Crystal & Case & Functional & Remark & Result \\
\hline
H/Si(110) surface, H-covered everywhere but the reaction site & reaction SiHCl3(g) → SiHCl2* + Cl* (dissociative adsorption; SiHCl2 goes to the Ge atom and Cl to the Si atom) at two bonded surface atoms (bare Si and bare Ge), A = 1.25 nm² per surface cell & transition-state theory on HSE06-D3(BJ)//r2SCAN+rVV10 with a ωB97M-V cluster correction & r2SCAN+rVV10 missed its lab check on barriers & log₁₀ of the rate of crossing the barrier from the gas, per free site, in s⁻¹, at p = 1 Torr and T = 400 °C 1.4; log₁₀ of the rate of crossing the barrier from the gas, per free site, in s⁻¹, at p = 1 Torr and T = 600 °C 1.3; log₁₀ of the rate of crossing the barrier from the gas, per free site, in s⁻¹, at p = 1 Torr and T = 800 °C 1.3; log₁₀ of the rate of crossing the barrier from the gas, per free site, in s⁻¹, at p = 1 Torr and T = 1000 °C 1.4; log10 of the surface reaction rate constant in s⁻¹, starting from the adsorbed state, at 400 °C 9.2; log10 of the surface reaction rate constant in s⁻¹, starting from the adsorbed state, at 600 °C 9.7 \\
Ge(100)-(2×1), with one OH and one H on each dimer, and every OH on the same side of the row & reaction O-H* + BCl3 → O-BCl2* + HCl (first ligand exchange), 1.28 nm² cell & transition-state theory on HSE06-D3(BJ)//r2SCAN+rVV10 & r2SCAN+rVV10 missed its lab check on barriers & log₁₀ of the rate of crossing the barrier from the gas, per free site, in s⁻¹, at p = 1 Torr and T = 400 °C 4.5; log10 of the surface reaction rate constant in s⁻¹, starting from the adsorbed state, at 100 °C -0.1; log10 of the surface reaction rate constant in s⁻¹, starting from the adsorbed state, at 200 °C 2.8; log10 of the surface reaction rate constant in s⁻¹, starting from the adsorbed state, at 300 °C 4.7; log10 of the surface reaction rate constant in s⁻¹, starting from the adsorbed state, at 400 °C 6.0 \\
non-crystalline SiO$_{2}$ with free OH at an areal density of 1.4 nm⁻² & etch step (*O)3Si(OH) + H2O(g) → (*O)2Si(OH)2 + *OH (H2O breaking the Si-O back bond, with a neighbouring group of the surface as the proton's relay), at the silicon atom originally bound to oxygen at 1.62, 1.64, 1.64 and 1.66 Å, with the 1.64 Å bond being cleaved, 1.45 nm² slab model & transition-state theory on RPBE//r2SCAN+rVV10 & r2SCAN+rVV10 missed its lab check on barriers; a higher saddle may lie on the way; one patch of a glass that a learned potential made; one site of one small amorphous model; other bonds change too; the surface is metastable, as it has a lower form & base-10 logarithm of the reaction rate in s⁻¹ per unoccupied site, starting from the gaseous reactant at 1 Torr and 250 °C -17.5; base-10 logarithm of the reaction rate in s⁻¹ per unoccupied site, starting from the gaseous reactant at 1 Torr and 600 °C -10.2; log10 k (k in s⁻¹, reaction from the adsorbed state, 25 °C) -28.2; log10 k (k in s⁻¹, reaction from the adsorbed state, 250 °C) -11.0; log10 k (k in s⁻¹, reaction from the adsorbed state, 600 °C) -2.0 \\
otherwise H-covered Si(001)-2×1 with rebonded SB steps & reaction Si2H6(g) → SiH3* + SiH3* (dissociative adsorption) at two neighbouring rebonded atoms at a step's foot (bare Si and bare Si), 4.73 nm² cell & transition-state theory on HSE06-D3(BJ)//r2SCAN+rVV10 & r2SCAN+rVV10 missed its lab check on barriers & log₁₀ of the rate of crossing the barrier from the gas, per free site, in s⁻¹, at p = 1 Torr and T = 400 °C 4.3; log₁₀ of the rate of crossing the barrier from the gas, per free site, in s⁻¹, at p = 1 Torr and T = 600 °C 3.9; log₁₀ of the rate of crossing the barrier from the gas, per free site, in s⁻¹, at p = 1 Torr and T = 800 °C 3.7; log₁₀ of the rate of crossing the barrier from the gas, per free site, in s⁻¹, at p = 1 Torr and T = 1000 °C 3.5; log10 of the surface reaction rate constant in s⁻¹, starting from the adsorbed state, at 400 °C 10.1; log10 of the surface reaction rate constant in s⁻¹, starting from the adsorbed state, at 600 °C 10.5 \\